Pb$_{2}$STe (R$\bar{3}$m), (11$\bar{2}$0) face, 4.4 Å film
functional: LDA
electron affinity: 3.5 eV

Mo$_{2}$S$_{4}$Te$_{2}$W, freestanding sheet
functional: rSCAN
electron affinity: 3.8 eV

B1 NY, (001) face, 14.6 Å film
functional: HSE06@PBE
electron affinity: 2.6 eV

O$_{4}$SnTi (Pmn2$_{1}$), (100) face, 4.6 Å film
functional: PBEsol+U
electron affinity: 4.2 eV

AlBN$_{2}$, (11$\bar{2}$0)-oriented film, about 7 Å thick, with P for the outermost N
functional: rev-vdW-DF2
electron affinity: 3.8 eV

Bi$_{2}$SbScSe$_{2}$Te$_{4}$ (Pm), freestanding sheet, 1 layer
functional: LDA
remark: doubtful
electron affinity: 4.4 eV

AsGa$_{3}$Sb$_{2}$ (P3m1), (11$\bar{2}$0) face, 8.5 Å film
functional: PBE
electron affinity: 3.8 eV

BS$_{3}$Tl (P2$_{1}$/c), (010) face, 5.9 Å film
functional: HSE06@PBE
electron affinity: 2.2 eV

CFO$_{3}$RbSr, (11$\bar{2}$0)-oriented film, about 8 Å thick
functional: HSE06@PBE
electron affinity: 1.5 eV

GeMgO$_{3}$ (C2/m), (100) face, 11.6 Å film
functional: HSE06@PBE
electron affinity: 4.8 eV

cubic Cl$_{2}$Sr, (111) face, 12.0 Å film
functional: PBE
electron affinity: 2.3 eV

YIn2GaN4 (Cm), (010) surface, 8.9 Å film
functional: PBE
electron affinity: 3.8 eV

CdS, (110)-oriented film, about 10 Å thick
functional: PBE
electron affinity: 4.3 eV

In$_{2}$SSe (R3m), freestanding sheet, 2 layers
functional: PBE0@PBE
remark: doubtful
electron affinity: 4.3 eV

CuGaSSe (P3m1), (11$\bar{2}$0) face, 5.8 Å film
functional: PBEsol
electron affinity: 4.6 eV

Hf$_{3}$SSe$_{7}$Ti (Cm), freestanding sheet, 1 layer
functional: PBE+D3(BJ)
electron affinity: 5.2 eV

BN, (110)-oriented film, about 8 Å thick
functional: PBE0@PBE
electron affinity: 3.3 eV

CdI2-type Se$_{2}$Sn, freestanding sheet, 2 layers
functional: HSE06@PBE
electron affinity: 5.2 eV
experimental value: Se2Sn (P-3m1): electron affinity = 5.18 eV (n-type)

GeSeSnTe (R3m), (11$\bar{2}$0) face, 6.4 Å film
functional: PBE
electron affinity: 4.2 eV

Ge$_{2}$O$_{6}$Ti (C2/c), (001) face, 7.9 Å film
functional: HSE06
electron affinity: 7.2 eV

GeSi$_{3}$Sn$_{2}$ (Cm), (010) face, 8.2 Å film, hydrogen-capped
functional: PBE
electron affinity: 3.6 eV

CdHgTe$_{2}$ (P3m1), (11$\bar{2}$0) face, 4.6 Å film
functional: HSE06
electron affinity: 3.3 eV

CaCdO$_{8}$S$_{2}$ (Amm2), (010) face, 10.4 Å film
functional: HSE06@PBE
electron affinity: 3.3 eV

BrRb, (001)-oriented film, about 10 Å thick, with Ag for the outermost Rb
functional: rSCAN
electron affinity: 5.3 eV

BiGeScTe$_{4}$, neutral Bi on the Sc site ($\mathrm{Bi_{Sc}}$) in a sheet, 28-atom cell
functional: HSE03
remark: doubtful
electron affinity: 4.6 eV

O$_{2}$Si (Cc), (010) face, 8.8 Å film
functional: PBE+D3(BJ)
electron affinity: 5.1 eV
experimental value: O2Si (amorphous): electron affinity = 0.9 eV (300 K, approximate)

Pb$_{4}$SSe$_{3}$ (P4/mmm), (110) face, 15.1 Å film
functional: PBEsol
electron affinity: 3.8 eV

CaCl$_{2}$ (Fm$\bar{3}$m), (110) face, 9.4 Å film
functional: HSE06@PBE
electron affinity: 1.4 eV

GaInSSe (R3m), freestanding sheet, 2 layers
functional: LDA
remark: doubtful
electron affinity: 5.1 eV

InAlPAs (R3m), (11-20) surface, 10.1 Å film
functional: PBE+rVV10L
electron affinity: 4.4 eV

AsGa$_{2}$P (P3m1), (11$\bar{2}$0) face, 7.8 Å film
functional: PBE+D3(BJ)
electron affinity: 3.8 eV

O$_{4}$SiTi (Cmmm), (100) face, 6.2 Å film
functional: PBEsol+U
electron affinity: 4.3 eV